Computed values

With GGA-PBE, we obtain for Ga2Ir (P4/mmm, no. 123) (remark: doubtful) a ⟨vF⟩ of 6.666 10⁵ m/s.
Calculations on FeCoPdMn (Pmmm, no. 47) with GGA-PBEsol yield a ⟨vF⟩ of 3.241 10⁵ m/s, a DOS spin polarization near EF of -53.95 % and a largest on-site spin moment of 3.416 μ_B.
Calculations on Mn2SeTe (P-6m2) with AM05 yield a ⟨vF⟩ of 3.275 10⁵ m/s and a largest on-site spin moment of 3.773 μ_B.
With GGA-PBE, we obtain for Cr2CoPb (Fm-3m, no. 225) a ⟨vF⟩ of 2.433 10⁵ m/s and a largest on-site spin moment of 3.038 μ_B.
When Ru (P63/mmc) is measured, the melting point is 2310 °C (cph). Calculations on Ru with r²SCAN yield a ⟨vF⟩ of 7.137 10⁵ m/s and a melting point of 2433 K.
With LDA, we obtain for Ag3Sn (Pm-3m, no. 221) (remark: doubtful) a ⟨vF⟩ of 11.85 10⁵ m/s.
With GGA-PBE, we obtain for Heusler FeCo2In (Fm-3m, no. 225) (-2% uniaxial strain along [111]) a ⟨vF⟩ of 5.683 10⁵ m/s and a largest on-site spin moment of 2.854 μ_B.
With LAK, we obtain for Nb2CuAl (Pmmm, no. 47) (+0.5% biaxial strain in the (001) plane) (remark: doubtful) a ⟨vF⟩ of 3.754 10⁵ m/s.
Calculations on EuGe2 (P6/mmm, no. 191) (+1% biaxial strain in the (0001) plane) with LDA yield a ⟨vF⟩ of 3.163 10⁵ m/s, a largest on-site spin moment of 6.494 μ_B, a total energy per atom referenced to zero strain of 2.026 meV atom⁻¹ and a mean biaxial stress (tension positive) of 1.581 GPa.
Calculations on PtAu (P-6m2, no. 187) (+0.75% biaxial strain in the (0001) plane) with GGA-PBE yield a ⟨vF⟩ of 7.036 10⁵ m/s.
With PBE+SOC, we obtain for A7 Sb (-2% biaxial strain in the (0001) plane) a ⟨vF⟩ of 6.153 10⁵ m/s.
With GGA-PBE, we obtain for LaY (P3m1) (+1.5% shear strain between [1-100] and [11-20]) (remark: doubtful) a ⟨vF⟩ of 2.227 10⁵ m/s.
Calculations on Mg2Bi (P6/mmm) with GGA-PBE yield a ⟨vF⟩ of 8.967 10⁵ m/s.
With LDA (VWN)+SOC, we obtain for SnCdS2 (P4/mmm, no. 123) (remark: doubtful) a ⟨vF⟩ of 6.608 10⁵ m/s.
With r²SCAN, we obtain for AuCu3-type YTl3 a ⟨vF⟩ of 6.997 10⁵ m/s, a VRH shear modulus G of 17.67 GPa, a VRH-averaged elastic modulus E of 47.80 GPa, an elastic modulus C11 of 72.55 GPa, an elastic modulus C12 of 45.07 GPa and an elastic modulus C44 of 20.90 GPa.
With GGA-PBE, we obtain for TaNbC (P3m1, no. 156) (-1.5% biaxial strain in the (11-20) plane) (remark: doubtful) a ⟨vF⟩ of 3.183 10⁵ m/s.
With GGA-PBE, we obtain for D022 VAl3 a ⟨vF⟩ of 2.142 10⁵ m/s.
Calculations on B2 MnPd (Pm-3m, no. 221) with LDA (remark: not the ground state; doubtful) yield a ⟨vF⟩ of 4.471 10⁵ m/s.
Calculations on L12 Pt3Zn (Pm-3m, no. 221) with GGA-PBE (remark: doubtful) yield a ⟨vF⟩ of 4.083 10⁵ m/s.
With GGA-PBEsol, we obtain for α′-Ag3In (at 10 GPa) a ⟨vF⟩ of 12.92 10⁵ m/s, a free-carrier plasma energy averaged over all directions of 8.767 eV and a direction-averaged ρλ of 8.640 10⁻¹⁶ Ω m².
With GGA-PBE, we obtain for HfTiN2 (P-6m2, no. 187) (on the lattice of HfZrN2) (remark: doubtful) a ⟨vF⟩ of 3.648 10⁵ m/s.
With LDA, we obtain for CuAl (R-3m, no. 166) (remark: doubtful) a ⟨vF⟩ of 8.822 10⁵ m/s.
Calculations on AlPN2 (P-6m2, no. 187) with PBEsol+D3(BJ) (remark: doubtful) yield a ⟨vF⟩ of 5.030 10⁵ m/s.
With GGA-PBEsol, we obtain for Nb2AsP (Imm2, no. 44) (+1% biaxial strain in the (100) plane) (remark: doubtful: the k-mesh, or the interpolation on it, may be too coarse) a ⟨vF⟩ of 3.320 10⁵ m/s.